First-principles data

optB88-vdW//rev-vdW-DF2 gives the reaction Ru(CH2CHCH2)2(cod)(g) + 3 CH3CH(CH3)OH(g) → Ru(s) + 3 CH3C(CH3)O(g) + 14/3 CH3CHCH2(g) (cod: 1,5-cyclooctadiene) (remark: this method missed its lab check, putting depositions too far uphill) a ΔE_rxn (electronic) of 0.65 eV, a Gibbs reaction energy at 200 °C, all gases at 1 bar each of -3.68 eV, a Gibbs reaction energy at 300 °C, all gases at 1 bar each of -4.50 eV and a Gibbs reaction energy at 400 °C, all gases at 1 bar each of -5.30 eV.
optB88-vdW//rev-vdW-DF2 gives the reaction MoH2Cp2(g) + 5 N2H4(g) → Mo(s) + 10 HCN(g) + 11 H2(g) (remark: this method missed its lab check, putting depositions too far uphill) a ΔE_rxn (electronic) of 9.77 eV, a Gibbs reaction energy at 200 °C, all gases at 1 bar each of -3.28 eV, a Gibbs reaction energy at 300 °C, all gases at 1 bar each of -5.40 eV and a Gibbs reaction energy at 400 °C, all gases at 1 bar each of -7.55 eV.